First-principles data

- Mg2ScZn (P4mm): DFT-PBEsol density of states N(E) averaged over approximately E<sub>F</sub> ± 0.4 eV 0.689 states/eV per atom
- hP12-WB<sub>2</sub> (P6<sub>3</sub>/mmc): DFT-r2SCAN density of states N(E) averaged over approximately E<sub>F</sub> ± 0.4 eV 0.259 states/eV per atom
- Mg3Pd2Ag3 (P-62m), Mn substituting for Mg, 1 in 9: DFT-PBEsol density of states N(E) averaged over approximately E<sub>F</sub> ± 0.4 eV 0.343 states/eV per atom, spin polarization P close to the Fermi level -6.07 %, net spin magnetisation per cell 4.232 μ_B, largest single-site spin moment (m<sub>max</sub>) 3.965 μ_B
- Ni<sub>5</sub>S<sub>5</sub>O<sub>3</sub> (Cm): HSE12s density of states N(E) averaged over approximately E<sub>F</sub> ± 0.4 eV 0.374 states/eV per atom
- NiAu<sub>4</sub>Sn<sub>10</sub> (R-3m): WC density of states N(E) averaged over approximately E<sub>F</sub> ± 0.4 eV 0.464 states/eV per atom
- Pd<sub>2</sub>AuAg<sub>2</sub>In<sub>2</sub> (C2/m): DFT-PBEsol density of states N(E) averaged over approximately E<sub>F</sub> ± 0.4 eV 0.322 states/eV per atom
- Pd<sub>5</sub>AgSe (P4/mmm), Pt incorporated on the Pd sublattice (12-fold site), 1 in 20: DFT-r2SCAN density of states N(E) averaged over approximately E<sub>F</sub> ± 0.4 eV 0.520 states/eV per atom
- Rh5CuAl4 (P4/mmm), neutral Cu-on-Rh antisite (next to 4 Al and 4 Cu), 40-atom cell: r2SCAN+SOC density of states N(E) averaged over approximately E<sub>F</sub> ± 0.4 eV 0.278 states/eV per atom
- WMo7 (R-3m), neutral Mo vacancy (site 2 of 3), 32-atom cell: DFT-r2SCAN (remark: doubtful) density of states N(E) averaged over approximately E<sub>F</sub> ± 0.4 eV 0.559 states/eV per atom
- Sr<sub>2</sub>Ag<sub>4</sub>Zn<sub>3</sub>In (P-4m2): OFR2 density of states N(E) averaged over approximately E<sub>F</sub> ± 0.4 eV 0.469 states/eV per atom
- BaYIn<sub>2</sub> (P4/mmm), neutral vacant Ba site, 32-atom cell: rev-vdW-DF2 density of states N(E) averaged over approximately E<sub>F</sub> ± 0.4 eV 0.682 states/eV per atom
- A15 Mo<sub>3</sub>Pt (Pm-3n), Co incorporated on the Pt sublattice, 1 in 8: SCAN+rVV10 density of states N(E) averaged over approximately E<sub>F</sub> ± 0.4 eV 0.973 states/eV per atom, spin polarization P close to the Fermi level -6.41 %, net spin magnetisation per cell 2.783 μ_B, largest single-site spin moment (m<sub>max</sub>) 1.845 μ_B